According to LDA, P42/nmc tetragonal ZrO2, Al on 12.5% of cation sites, compensating O vacancies on 3.12% of O sites (stress-free, one quasi-random Zr28Al4O62 cell) (remark: not checked against measurements; the tetragonal cell is distorted, and is tetragonal only on average) has an ε_∞ (mean) of 5.24.
At the r2SCAN+rVV10 level, P21/c Hf0.5Zr0.5O2 with 6.25% of the cations replaced by Y, charge-balanced by O vacancies at 1.56% site concentration (stress-free, one quasi-random Hf15Zr15Y2O63 cell) (remark: not checked against measurements) shows an ε_∞ (mean) of 4.64.
According to HSE06, P21/c Hf0.5Zr0.5O2 co-doped with 6.25% Al and 6.25% Y on the cation sublattice, charge-compensated by vacancies on 3.12% of O sites (stress-free, one quasi-random Hf14Zr14Al2Y2O62 cell) (remark: not checked against measurements) has an ε_∞ (mean) of 4.22.
According to HSE06, P21/c ZrO2 co-doped with 12.5% Gd and 6.25% Ge on the cation sublattice, charge-compensated by vacancies on 3.12% of O sites (stress-free, one quasi-random Zr26Gd4Ge2O62 cell) (remark: not checked against measurements) has an ε_∞ (mean) of 4.34.
According to PBEsol, Pca2₁ HfO2:N (6.25% anion-site substitution, 3.12% of O sites vacant for charge compensation) (stress-free, Hf32O58N4 cell) (remark: not checked against measurements) has an ε_∞ (mean) of 5.33.
According to HSE06, polar orthorhombic (Pca21) Hf0.5Zr0.5O2 with Ti on 9.38% of the cation sites (stress-free, one quasi-random Zr15Hf14Ti3O64 cell) (remark: not checked against measurements) has an ε_∞ (mean) of 4.65.
According to LDA, C-substituted HfO2 with the tetragonal P42/nmc structure and an C cation fraction of 6.25% (stress-free, one quasi-random Hf30C2O64 cell) (remark: not checked against measurements; the tetragonal cell is distorted, and is tetragonal only on average; the cell is held, and may deform if free) has an ε_∞ (mean) of 5.03.
At the PBEsol level, Si-substituted ZrO2 with the tetragonal P42/nmc structure and an Si cation fraction of 6.25% (clamped to the polar phase's (111) plane at +1% biaxial strain, in its own lowest orientation, one quasi-random Zr30Si2O64 cell) (remark: not checked against measurements; the tetragonal cell is distorted, and is tetragonal only on average) shows an ε_∞ (mean) of 5.39.
According to LDA, Si-substituted HfO2 with the tetragonal P42/nmc structure and an Si cation fraction of 6.25% (clamped to the polar phase's (001) plane at +1% biaxial strain, in its own lowest orientation, one quasi-random Hf30Si2O64 cell) (remark: not checked against measurements; the tetragonal cell is distorted, and is tetragonal only on average) has an ε_∞ (mean) of 4.99.
At the PBEsol level, m-phase ZrO2 (P21/c) containing gadolinium at 12.5% and niobium at 12.5% of all cations (stress-free, one quasi-random Zr24Gd4Nb4O64 cell) (remark: not checked against measurements) shows an ε_∞ (mean) of 5.44.
According to HSE06, HfO2 in the tetragonal P42/nmc phase with 3.12% yttrium and 3.12% tantalum substitution on the cation sublattice (stress-free, one quasi-random Hf30YTaO64 cell) (remark: not checked against measurements; the tetragonal cell is distorted, and is tetragonal only on average; the cell is held, and may deform if free) has an ε_∞ (mean) of 4.44.
At the PBEsol level, ZrO2 (polar orthorhombic, No. 29) doped with Lu and Ta on 6.25% and 6.25% of the cation sites respectively (stress-free, one quasi-random Zr28Lu2Ta2O64 cell) (remark: not checked against measurements) shows an ε_∞ (mean) of 5.51.
At the PBEsol level, m-ZrO2 (space group P21/c) with substitutional Ga at 3.12% of cation sites and F at 1.56% of anion sites (stress-free, one quasi-random Zr31GaO63F cell) (remark: not checked against measurements) shows an ε_∞ (mean) of 5.24.
According to PBEsol, P21/c HfO2 with 6.25% of the cations replaced by Yb, charge-balanced by O vacancies at 1.56% site concentration (stress-free, one quasi-random Hf30Yb2O63 cell) (remark: not checked against measurements) has an ε_∞ (mean) of 4.88.
At the LDA level, P21/c HfO2 with 9.38% of the cations replaced by Ca, charge-balanced by O vacancies at 4.69% site concentration (stress-free, one quasi-random Hf29Ca3O61 cell) (remark: not checked against measurements) shows an ε_∞ (mean) of 4.77.
According to r²SCAN, monoclinic HfO2 (P21/c) containing Mo substituents at 12.5% of cation sites, with charge neutrality kept by cation vacancies at 6.25% of cation sites (stress-free, one quasi-random Hf26Mo4O64 cell) (remark: not checked against measurements) has an ε_∞ (mean) of 4.80.
At the HSE06 level, P42/nmc tetragonal Hf0.5Zr0.5O2, Pb on 6.25% of cation sites, compensating O vacancies on 3.12% of O sites (stress-free, one quasi-random Hf15Zr15Pb2O62 cell) (remark: not checked against measurements; the tetragonal cell is distorted, and is tetragonal only on average) shows an ε_∞ (mean) of 4.62.
At the r²SCAN level, Ti-substituted HfO2 with the tetragonal P42/nmc structure and an Ti cation fraction of 9.38% (stress-free, one quasi-random Hf29Ti3O64 cell) (remark: not checked against measurements; the tetragonal cell is distorted, and is tetragonal only on average; the cell is held, and may deform if free) shows an ε_∞ (mean) of 4.82.
At the LDA level, P42/nmc tetragonal Hf0.5Zr0.5O2, Ba on 6.25% of cation sites, compensating O vacancies on 3.12% of O sites (clamped to the polar phase's (111) plane at -2% biaxial strain, in its own lowest orientation, one quasi-random Hf15Zr15Ba2O62 cell) (remark: not checked against measurements; the tetragonal cell is distorted, and is tetragonal only on average) shows an ε_∞ (mean) of 5.24.
At the r2SCAN+rVV10 level, P21/c HfO2 co-doped with 12.5% Y and 6.25% Si on the cation sublattice, charge-compensated by vacancies on 3.12% of O sites (stress-free, one quasi-random Hf26Y4Si2O62 cell) (remark: not checked against measurements) shows an ε_∞ (mean) of 4.34.
At the r²SCAN level, tetragonal-phase HfO2 (P42/nmc) with substitutional nitrogen on 9.38% of the anion sublattice and 4.69% of oxygen sites left empty as compensating vacancies (stress-free, Hf32O55N6 cell) (remark: not checked against measurements; the tetragonal cell is distorted, and is tetragonal only on average; the cell is held, and may deform if free; the atoms moved further after the cell was relaxed, which leaves some stress) shows an ε_∞ (mean) of 4.99.
According to r²SCAN, tetragonal (P42/nmc) ZrO2 with Al on 6.25% of the cation sites, Ge on 3.12% of the cation sites and compensating vacancies on 1.56% of the O sites (stress-free, one quasi-random Zr29Al2GeO63 cell) (remark: not checked against measurements; the tetragonal cell is distorted, and is tetragonal only on average) has an ε_∞ (mean) of 4.89.
At the LDA level, HfO2 in the tetragonal P42/nmc phase with 6.25% aluminum and 6.25% niobium substitution on the cation sublattice (clamped to the polar phase's (001) plane at 0% biaxial strain, in its own lowest orientation, one quasi-random Hf28Al2Nb2O64 cell) (remark: not checked against measurements; the tetragonal cell is distorted, and is tetragonal only on average) shows an ε_∞ (mean) of 5.15.
According to r2SCAN+rVV10, ZrO2 in the tetragonal P42/nmc phase with 3.12% indium and 3.12% niobium substitution on the cation sublattice (stress-free, one quasi-random Zr30InNbO64 cell) (remark: not checked against measurements) has an ε_∞ (mean) of 5.12.